optPBE-vdW predicts that Ir4NbV3 (I4/mmm) has a cell volume per atom of 14.6 Å3/atom.

r2SCAN gives MoNi₄ (I4/m, #87) ((001) plane strained biaxially by +1.5%) a lowest Γ-point phonon frequency excluding acoustic modes (imaginary reported as negative) of 199.7 1/cm.

SCAN gives PbCO2Cl (C2/m) (-2% biaxial strain in the (010) plane) a calculated energy gap of 3.27 eV.

vdW-DF-cx predicts that BaPdH₂ (R3̄m, #166) has a heat of formation of -0.54 eV/atom.

r2SCAN gives Ga₄P₃N (Cm, #8) a shear modulus (VRH average) of 60.69 GPa, a VRH-averaged elastic modulus E of 151.1 GPa, a highest zone-center phonon frequency of the computed cell of 520.7 1/cm, a ΔE_mix vs. P63mc GaN and P63mc GaP of 178.8 meV atom⁻¹, a νH of 0.245 and a calculated Vickers hardness (empirical relation) of 9.165 GPa.

PBEsol gives TiVSi (P4/nmm, #129) (+1% uniaxial strain parallel to [100]) a D(E) averaged from about 0.2 eV below to about 0.2 eV above EF of 0.516 states/eV per atom, a strain energy Es of -0.136 meV atom⁻¹ and a stress along the uniaxial loading direction (positive for tension) of -0.319 GPa.

r2SCAN predicts that LaAuZn₂Sn (I4mm, #107) has a ρ(300 K) of 28.5 μΩ cm.

vdW-DF-C09 gives Cd₃Se₂Te (I4̄m2, #119) a heat of formation of -0.44 eV/atom.

MACE-MPA-0 (machine-learned potential) predicts that PtLi2Cu4 (I4/mmm) has a shear modulus (VRH average) of 38.05 GPa, a VRH-averaged elastic modulus E of 99.52 GPa, an elastic modulus C11 of 160.5 GPa, an elastic modulus C12 of 35.30 GPa, an elastic modulus C13 of 65.80 GPa and an elastic modulus C33 of 121.8 GPa.

PBEsol predicts that AgPbBr₃ (Pm, #6) ((001) plane strained biaxially by +1.2%) has an ε∞ (isotropic average) of 4.645 and a n_avg (long-wavelength limit, mean over directions) of 2.155.

BEEF-vdW predicts that Au₅Ag (Cmmm, #65) (+1% uniaxial strain parallel to [010]) has a cell volume per atom of 18.6 Å3/atom.

HSE06 predicts that AuGaSSe (I2₁2₁2₁, #24) has a heat of formation of -0.43 eV/atom.

PBEsol predicts that HgZnSeS (Cc, #9) (+2.4% uniaxial strain parallel to [010]) has a calculated energy gap of 0.16 eV.

PBEsol predicts that Ba₄SeTe₃ (Pmmm, #47) ((001) plane strained biaxially by -1.6%) has a calculated lowest direct bandgap of 1.393 eV.

r²SCAN+SOC predicts that MgLaCu₂ (Fm3̄m, #225) ((111) plane strained biaxially by +2.4%) has a D(E) averaged from about 0.2 eV below to about 0.2 eV above EF of 0.718 states/eV per atom, an average Fermi velocity of 4.253 10⁵ m/s and an average of the two in-plane principal stresses (tension taken as positive) of 1.502 GPa.

LDA gives SrRhGe₃ (I4mm, #107) a heat of formation of -0.65 eV/atom.

PBEsol predicts that CsKScBiS₄ (P2/m, #10) (remark: doubtful) has an effective mass of electrons of 0.72 m₀.

HSE06 predicts that AlGa₃N₄ (Pmm2, #25) has a cell volume per atom of 11.1 Å3/atom.

HSE06 gives Cu₂STe (P4̄m2, #115) an elastic modulus C13 of 63.28 GPa, an elastic modulus C33 of 96.74 GPa, an elastic modulus C44 of 18.01 GPa, a νH of 0.396, a polycrystalline longitudinal elastic wave velocity vl of 4.012 km s⁻¹ and a polycrystalline transverse sound velocity of 1.664 km s⁻¹.

WC predicts that Li₇O₂Cl₃ (I4/mmm, #139) has a heat of formation of -1.93 eV/atom.

HSE06 gives Fe4SbAs (Imma) a calculated energy gap of 0.00 eV.

r2SCAN gives La6N4SeS (C2/m) a cell volume per atom of 21.1 Å3/atom.

rVV10 predicts that As₄Se₃SBr₄ (Cm, #8) has a bulk modulus K of 26 GPa.

mBEEF predicts that CaRhAlSi₂ (I4̄m2, #119) has a heat of formation of -0.69 eV/atom.

LDA gives LiSnBr₃ (P2₁/m, #11) (strained +2.25% in shear between [100] and [010]) a calculated lowest direct bandgap of 2.586 eV.

LAK predicts that V₂MoP₃ (R32, #155) (remark: doubtful: it includes the strain energy of another functional's geometry) has a ΔE_mix vs. P6̄m2 MoP and P6̄m2 VP of -7.112 meV atom⁻¹.

SevenNet-l3i5 (machine-learned potential) predicts that Y₂TeS (R3̄m, #166) has a shear modulus (VRH average) of 29.95 GPa, a VRH-averaged elastic modulus E of 78.63 GPa, an elastic modulus C11 of 105.0 GPa, an elastic modulus C12 of 43.19 GPa, an elastic modulus C13 of 55.76 GPa and an elastic modulus C33 of 112.9 GPa.

r2SCAN gives Sc2AgSn (Fm-3m) a cell volume per atom of 21.1 Å3/atom.

GAM gives RbK₃S₂ (P4̄m2, #115) a calculated lowest direct bandgap of 2.071 eV.

G0W0+BSE gives wurtzite GaN (P63mc) (+2.4% uniaxial strain along [11-20]) an index of refraction at 589 nm (excitons included) of 2.545. Measurements on unstrained GaN (P63mc) find a refractive index of 2.33.

PBEsol predicts that GeC (R3̄m, #166) has a cell volume per atom of 12.2 Å3/atom.

r2SCAN gives Cd₂Zn₃S₂Se₃ (R3m, #160) ((112̄0) plane strained biaxially by -1%) a strain energy Es of 1.611 meV atom⁻¹ and an average of the two in-plane principal stresses (tension taken as positive) of -1.091 GPa.